PbTe3 [P4/mmm]
functional: DFT-HSE06
volume: 33.2 Å³/atom

intermetallic Nb4W [R-3m]
functional: r2SCAN+SOC
volume: 17.5 Å³/atom